When the reaction AlCpCl2* → AlCpCl* + Cl* on Al-terminated NiAl(100) is calculated with harmonic transition-state theory on optB88-vdW//rev-vdW-DF2 (remark: the same calculation in rev-vdW-DF2 missed its lab check on barriers), the log10 of the reaction probability per gas-surface collision at 300 °C is 0.0.
We ran RPBE ΔSCF on r²SCAN+rVV10 geometries on an O atom (bonded to C and Si) of intact adsorbed Si(OEt)4 on pristine W(110) (areal coverage of 0.88 per square nanometer) (remark: not checked against measurements; partly dissociated, with a bond stretched by over 18%; at best metastable, as a reacted form is lower; the hole is probably overscreened in this small cell) and found that its core-level O 1s binding-energy shift (relative to O bonded to C and Si in gaseous Si(OEt)4, after adding the adsorbate-free surface's work function) is -0.52 eV.
We ran r²SCAN+rVV10 on one P atom on suspended monolayer hexagonal BN with a hexavacancy of one ring (remark: barely checked against measurements) and found that its binding energy at the most stable site (relative to the free atom, positive if bound) is 5.53 eV and its lowest-energy-site energy relative to adsorption on the pristine layer is -5.39 eV.
We ran r²SCAN ΔSCF on r²SCAN+rVV10 geometries on a surface Hf atom (bonded to 6 O, and to N of the adsorbate; 3.2 Å below the adsorbate-free surface's top heavy atom) beside intact adsorbed tBuNH2 on amorphous HfO2 with 6.7 OH groups/nm² (areal coverage of 0.84 per square nanometer) (remark: its lab check passed, but had no case like this; one small patch, and a learned potential made the glass; less sure for a transition metal in a compound) and found that its binding energy offset of the hafnium 4f7/2 photoemission peak from the substrate's own peak is 0.21 eV, its Hf 4f7/2 BE shift from the substrate line (initial-state part only) is 0.16 eV and its final-state component of the Hf 4f7/2 CLS (referenced to the substrate line) is 0.05 eV.
We ran optB88-vdW//rev-vdW-DF2 on the reaction Rh(CH2CHCH2)3* → Rh(CH2CHCH2)2* + CH2CHCH2* on Rh(100) (remark: this method puts whole depositions too far uphill; a bond is so stretched that an adsorbate may be little more than its pieces) and found that its ΔrE for separately adsorbed species is -0.69 eV.
When an O atom (bonded to 3 Ga at 1.85 to 1.92 Å) in Ga2O3 in the amorphous phase (pristine, quenched model 8) is calculated with HSE06 on r²SCAN geometries (remark: such values missed their lab check; a learned potential made the glass), the ¹⁷O QCC (C_Q) is 4.78 MHz.
When Si diffusion along the fcc Ir Σ3[1-10](112) STGB is calculated with GGA-PBEsol (remark: the same calculation in r2SCAN missed its lab check), the Em of the Si–vacancy complex on Ir sites, ∥ [1-10] is 1.44 eV, the Em of the Si–vacancy complex on Ir sites, ∥ [11-1] is 1.39 eV and the Si interstitial(cy) migration barrier along [1-10] is 1.64 eV.
We ran LC-ωPBE-D3(BJ)/SMD//B3LYP-D4 on HF-induced splitting of SiF3-N(CH3)2 (SiCN model cluster) at its Si–N bond under aqueous conditions (microsolvated by 3 extra waters, 1 mol/L etchant, associative route) (remark: this method missed its lab check; in ωB97M-V/SMD it lies below a neighboring minimum, so is no barrier from that side) and found that its ΔG(separated reactants → TS2) at 25 °C with 2 H transfers in TS2 is 8.8 kJ mol⁻¹.
When a V_O–2H complex in amorphous InGaZnO4 (quench rate 3 K/ps) (mean of the values at the individual sites) is calculated with HSE06 (relaxed in HSE06) + transition-state theory with r²SCAN prefactors (remark: a learned potential made the glass; not checked against measurements; in r2SCAN it would probably ionise first at some sites), the log10 of the rate per second for two metal-bound H converting to H2, lowest-barrier path, charge 0, at 100 °C is -3.3 and the log10 of the rate per second for two metal-bound H converting to H2, lowest-barrier path, charge 0, at 250 °C is 1.5.
We ran r²SCAN on silver in an interstitial position in zirconium boride (P6/mmm) (remark: not checked against measurements; may not be converged with the cell's size; it pushes an atom of B off its site) and found that its solution energy of Ag relative to bulk Ag is 9.64 eV.
We ran r²SCAN on an O atom (bonded to 1 Ga and 2 Zn at 1.83 to 1.96 Å) in a-Ga-Zn-O (cation ratio Ga:Zn = 1:2) (pristine, quenched model 4) (remark: such values missed their lab check; a learned potential made the glass) and found that its ¹⁷O QCC (C_Q) is 4.53 MHz and its quadrupolar asymmetry parameter ηQ is 0.67.
When Cl_O in amorphous In-Ga-Zn-O (In:Ga:Zn = 1:1:2) is calculated with HISS (remark: a learned potential made the glass; not checked against measurements), the intersite standard deviation of the energy change on filling the oxygen vacancy (per ½Cl2 consumed, vacant site charge +2, filled site charge +1, εF at the CBM) is 0.90 eV.
We ran r²SCAN on r²SCAN+rVV10 geometries on reacted acetic acid (split into C2H3O2 (on C and Si) and H (on C)) on bare 4H-SiC(11-20) (areal coverage of 0.93 per square nanometer) (remark: other products may be lower) and found that its adsorbate-induced vacuum level shift relative to the adsorbate-free surface is -0.21 eV.
When an ordered monolayer of the carboxylic acid C12H24O3 (R-COOH → RCOO* + ½ H2, R = 11-hydroxyundecyl) on pristine Ta(110) (5.21 molecules/nm², 2 per cell) is calculated with r²SCAN+rVV10 on rev-vdW-DF2 geometries (remark: not checked against measurements), the WF of the uncoated surface is 5.00 eV.
When a tin–beryllium defect pair (Sn_In–Be_In) in zinc blende indium monophosphide (charge 0, Cs symmetry, local vibrational mode: the 3rd highest of 6) is calculated with PBEsol at r²SCAN's lattice, the harmonic vibrational frequency (64-site supercell, single k-point) is 416 1/cm.
We ran HSE06 ΔSCF on a Ga atom (bonded to 3 N at 1.94 Å; 2.0 Å from the defect's centre; 6.1 Å into the Al0.25Ga0.75N from the interface at the N face (000-1) of GaN) at an N vacancy (charge +1; 6.1 Å into the Al0.25Ga0.75N from the interface at the Ga face (0001) of GaN) in a stack of Al0.25Ga0.75N/GaN(0001) with the Al0.25Ga0.75N coherently strained to the substrate (remark: atoms' shifts narrowly missed their lab check; one small model of the interface; the alloy is an ordered stand-in; includes this model's interface dipole) and found that its Ga 2p binding energy shift referenced to the average in the interior of defect-free GaN is 0.66 eV.
We ran binary-encounter-Bethe (BEB) theory on G0W0 levels//ωB97X-D3(BJ) on gaseous BHF2 (name: difluoroborane) (remark: not checked against measurements) and found that its total electron-impact ionization cross section Q_ion(200 eV) is 3.75 Å², its total electron-impact ionization cross section Q_ion(500 eV) is 2.47 Å² and its total electron-impact ionization cross section Q_ion(1000 eV) is 1.57 Å².
We ran CCSD(T)//ωB97X-D3(BJ) on gas-phase dissociative attachment (e + CoI(CO)3 → CO + CoI(CO)2⁻) (remark: not checked against measurements; some of this molecule's thresholds have a large triples correction; a ground state's spin is unsure) and found that its thermochemical threshold at 0 K is -1.03 eV.
We ran LAK on r²SCAN geometries on a Ga atom (bonded to 4 O; 3.75 Å from the defect) at an O vacancy holding one H (charge +1; as H on metal; the missing O was bonded to 1 In and 2 Ga; nearest metals Ga at 1.6 Å, In at 2.1 Å, Ga at 2.1 Å, In at 3.5 Å and Ga at 3.7 Å) in a-In-Ga-O (cation ratio In:Ga = 1:1) (remark: such values missed their lab check; a learned potential made the glass; the sign means little, as η is near 1) and found that its ⁷¹Ga quadrupole coupling C_Q (eQV_zz/h) is 17.0 MHz.
We ran RPBE//rev-vdW-DF2 on the decomposition of chemisorbed or physisorbed AlCl3F to surface-bound AlCl2F and Cl on Al/Ru-terminated RuAl(110) (remark: this method puts whole depositions too far uphill) and found that its ΔrE for separately adsorbed species is -0.27 eV.
When Sn-substituted Pca2₁ Hf0.5Zr0.5O2, 6.25% of cation sites ((001) film, biaxial strain ε = -2%, one Hf15Zr15Sn2O64 quasirandom cell, lowest-lying unconstrained +P to −P path found, 32 f.u.) is calculated with r²SCAN+rVV10 (remark: not checked against measurements; the path passes a structure below both polar states), the energy barrier for polarization reversal is 31.2 meV per formula unit.
When initially bare Ru(10-10), after adsorbing 1.1 S per nm² (0.92 nm² cell) is calculated with r²SCAN+rVV10 (remark: r2SCAN+rVV10's magnetism here may be an artefact; this method missed its lab check on level shifts), the work function is 4.86 eV and the Φ(modified) − Φ(unmodified) is 0.00 eV.
We ran r²SCAN on a carbon–carbon defect pair (C_i–C_i) in carbon (Fd-3m) (charge -1, C1 symmetry, local vibrational mode: the highest of 9 found about its light atoms, mainly a stretch of C-C) and found that its ¹²C→¹³C isotope shift of the harmonic frequency with both defect C atoms substituted is -31.1 1/cm and its change in harmonic wavenumber when one carbon-12 atom 1.28 Å from the defect's carbon is replaced by carbon-13 is -33.4 1/cm.
We ran HSE06 (partly with r²SCAN force constants) + T-matrix and Boltzmann transport on Y on B's site in cubic BAs (F-43m) (charge +2, Y relaxed off the site, no free-carrier scattering) (remark: the same calculation in r2SCAN missed its lab check on dopants that give free carriers; rough, as its electronic state depends on the k-points; the force constants are rough) and found that its κL at 300 K with 1 × 10¹⁷ defects/cm³ is 1560 W/(m·K), its κL at 300 K with 1 × 10¹⁸ defects/cm³ is 1140 W/(m·K), its lattice thermal conductivity at 300 K for a defect concentration of 1 × 10¹⁹ cm⁻³ is 369 W/(m·K) and its lattice thermal conductivity at 300 K for a defect concentration of 1 × 10²⁰ cm⁻³ is 83.2 W/(m·K).
We ran r²SCAN on a Ga atom (bonded to 5 O; 2.95 Å from the defect) at interstitial H (charge -1; as a hydroxyl; nearest metals In at 2.4 Å, In at 2.5 Å, In at 2.5 Å, In at 2.6 Å and Ga at 3.0 Å) in a-In-Ga-O (cation ratio In:Ga = 2:1) (remark: not checked against measurements; a learned potential made the glass; metals trap two of the electrons, and in HSE06 such forms are almost never as stable as charge +1; includes a lasting rearrangement of the glass; without the cell's charged background, about 0.2 eV higher per unit of positive charge; with the core hole its sign may differ) and found that its Ga 1s binding energy shift in the initial-state approximation, relative to the Ga mean in the pristine film is 0.00 eV and its initial-state ΔBE(Ga 1s) vs. the same atom without the defect is 0.01 eV.
When the reaction H* + H* → H2(g) (recombinative desorption) at two top atoms that face each other across a trough (In-H and As-H) on otherwise bare InAs(110) (slab model with a 1.57 nm² lateral cell) is calculated with HSE06-D3(BJ)//r²SCAN+rVV10 (remark: not checked against measurements), the net reaction energy to the desorbed, separated products is -0.36 eV, the pre-desorption reaction energy (to adsorbed products) is -0.47 eV and the E_des of the gaseous product is 0.11 eV.
When a Ga atom (bonded to 4 O; to 5 O without the defect; 2.26 Å from the defect) at an O vacancy holding one H (charge +1; as H on metal; the missing O was bonded to 1 Ga and 3 Zn; nearest metals Zn at 1.6 Å, Ga at 2.3 Å, Zn at 2.5 Å, Ga at 3.0 Å and Zn at 3.2 Å) in amorphous 1:3:6 indium-gallium-zinc oxide is calculated with HSE06 on r²SCAN geometries (remark: such values missed their lab check; a learned potential made the glass), the ⁷¹Ga quadrupole coupling C_Q (eQV_zz/h) is 19.4 MHz.
When a zirconium–nitrogen defect pair (Zr_La–N_O) in hexagonal lanthanum sesquioxide (charge +3, at a 4-fold site of O, C1 symmetry, local vibrational mode: the only one found about its light atoms, mainly a stretch of O-N) is calculated with r²SCAN, the kinetic energy distribution (KED) fraction for the N atom in the defect is 0.54, the normalized kinetic energy distribution (KED) weight in the mode for a neighboring O atom 1.37 Å away from the defect's N is 0.46 and the polar angle θ of the displacement relative to c (defect N) is 57 degrees.
We ran r²SCAN + T-matrix and Boltzmann transport on a substitutional manganese impurity in diamond-cubic germanium (Fd-3m) (defect conc. 1E20/cm³, zero charge, 3 unpaired e⁻) (remark: this method missed its lab check; leaves out scattering by the defect's spin or reorientation) and found that its LTC at 300 K with a 20 nm boundary MFP is 6.38 W/(m·K), its LTC at 300 K with a 100 nm boundary MFP is 11.5 W/(m·K) and its LTC at 300 K with a 1000 nm boundary MFP is 17.5 W/(m·K).
We ran r²SCAN on r²SCAN+rVV10 geometries on a C atom (in C2H5Zn; bonded to 2 H, C and Zn) of reacted ZnEt2 (split into C2H5Zn (on F) and C2H5 (on Al)) on (0001)-oriented AlN with three-quarters of a monolayer of fluorine atoms, referenced to the topmost aluminum layer (areal coverage of 1.00 per square nanometer) (remark: the slab has an unscreened polarization field; other products may be lower) and found that its ground-state Bader charge of C is -0.28 e, its Bader atomic charge q(C) in the core-hole final state, hole charge counted is -1.15 e and its change in adsorbate Bader electron population from the ground state to the core-hole state (overestimates electron transfer) is 0.14.
We ran r²SCAN+rVV10 on Zn-substituted perovskite CaTiO3 (1 Zn on Ca sites per 8 formula units) (σ = 0, SG Pm, apc ≤ bpc ≤ cpc) (remark: this method missed its lab check; the perovskite cell's tilts and polarity may come from its cation order; the cell is polar, so this may be a frozen ferroelectric's response) and found that its soft-mode frequency (E ∥ a) is 121 1/cm, its soft-mode wavenumber along b is 111 1/cm, its soft-mode frequency along the c axis is 150 1/cm, its relative contribution of the soft mode to the lattice dielectric constant along a is 0.40, its fractional soft-mode contribution to ε_ion along b is 0.12 and its soft-mode share of the c-axis lattice permittivity is 0.13.
When an O atom (bonded to 1 In and 3 Ga; 3.35 Å from the defect) at an O vacancy (charge 0; the missing O was bonded to 1 In and 2 Ga; nearest metals Ga at 1.8 Å, In at 1.8 Å, Ga at 2.6 Å, Ga at 3.3 Å and Ga at 3.3 Å) in amorphous 1:4:1 indium-gallium-zinc oxide is calculated with HSE06 on r²SCAN geometries (remark: such values missed their lab check; a learned potential made the glass), the ¹⁷O QCC (C_Q) is 2.65 MHz.